Computed values

AlGaN2 (space group P3m1), (11-20) surface, 7.9 Å film | rSCAN (remark: doubtful: it includes the strain energy of another functional's geometry) | surface energy: 2.2 J/m²
orthorhombic Pd7PbAs2 (space group Fmmm) | DFT-PBEsol | volume: 16 Å³ per atom
triclinic Pb3Sn2HgTe6 (space group P-1), substitutional bismuth impurity at the tellurium site (next to 3 Pb and 3 Sn), on 1 of 18 sublattice sites | DFT-PBEsol | density of states within about 0.4 eV of the Fermi level: 0.333 states/eV per atom
rhombohedral SrCa2Mg2Ga2 (space group R-3m) | DFT (r2SCAN) | formation energy: -0.3 eV per atom
SiSSe (space group P21/c), sheet, 1 layer | DFT (LDA) | electron affinity: 3.4 eV
Gd2S3-type Sc2O3 | hybrid DFT (HSE06) | calculated smallest direct gap: 4.039 eV; vs lab value: Sc2O3 (bixbyite, Ia-3): band gap = 6.3 eV
FeGe2, (100) film, approx. thickness 9 Å, Sn instead of the outermost Ge | DFT-PBEsol | work function: 4.3 eV
orthorhombic MgCdZn2O4 (space group Cmmm), substitutional chlorine impurity at the oxygen site (next to 2 Cd, 2 Mg and 2 Zn), on 1 of 16 sublattice sites | AM05 (remark: doubtful: it includes the strain energy of another functional's geometry) | substitution energy: 3.8 eV
tetragonal Rb2NaScBr6 (space group I4/m), neutral hydrogen interstitial defect, 30 atoms/cell | DD-RSH-CAM | calculated widest gap near the Fermi level: 5.564 eV | calculated gap between filled and empty levels: 5.564 eV | net spin moment of the cell: 1 μB | largest spin moment on one atom: 0.772 μB
tetragonal AlHfNbO6 (space group P42nm), (100) face, thickness t = 7.0 Å | rMS-RPBEl (remark: doubtful: it includes the strain energy of another functional's geometry) | surface energy: 0.9 J/m²
triclinic HgZnC4N4Se4 (space group P1) | HSE06+SOC | calculated widest gap near the Fermi level: 3.550 eV | calculated gap between filled and empty levels: 3.550 eV
tetragonal Mg4YPt2 (space group P42/mnm), neutral magnesium-on-yttrium antisite defect, supercell size: 28 atoms, reference: pure elements | DFT-PBEsol | formation energy: 1.2 eV
SrLaIr2Ge4 (space group Amm2), (010) surface, 11.0 Å film | DFT-PBEsol | work function: 3.8 eV
rhombohedral Au4InP10 (space group R3m), neutral gold vacancy (3-fold site), supercell size: 30 atoms, reference: pure elements | PET-OMat-S (machine-learned potential) | formation energy: 1.3 eV
tetragonal In2GaAlAs4 (space group I-42m), substitutional tin impurity at the gallium site, on 1 of 5 sublattice sites | DFT (r2SCAN) (remark: doubtful) | substitution energy: 1.2 eV
hexagonal Ti4ZnGeC2 (space group P-6m2) | hybrid DFT (HSE06) (remark: doubtful: it includes the strain energy of another functional's geometry) | formation energy: -0.8 eV per atom
monoclinic PbGe2Br6 (space group C2/m), sheet, number of layers: 2 | DFT (r2SCAN) | electron affinity: 4.1 eV
monoclinic NbWTi4Si2C8 (space group Pm) | optB88-vdW (remark: doubtful: it includes the strain energy of another functional's geometry) | formation energy: -0.1 eV per atom
SrPd4Ag (space group F-43m), Cd substituting for Ag, 25% Cd | AM05 | density of states within about 0.4 eV of the Fermi level: 0.599 states/eV per atom
trigonal HfGe2 (space group P3212), substitutional tantalum impurity at the hafnium site, on 1 of 9 sublattice sites | PET-OMAD-S (machine-learned potential) | substitution energy: 0.6 eV
triclinic CuWO4 (space group P-1), (110) face, thickness t = 10.3 Å | DFT (LDA) (remark: not the ground state) | magnetic moment: 0.0 μB per atom
monoclinic CdZn4SeS3Te (space group C2) | DFT (LDA) | electron effective mass: 0.10 electron masses
tetragonal ZrWCoSi2 (space group I-4m2), (100) face, thickness t = 5.6 Å | DFT-PBEsol | mean distance to the nearest neighbour: 2.436 Å | distance between the film's outermost nuclei: 4.292 Å | shortest distance between two atoms: 2.261 Å
Y4Ru3Rh (space group P4/mmm), neutral Rh vacancy, 32-atom cell | DFT (LDA) | density of states within about 0.4 eV of the Fermi level: 0.791 states/eV per atom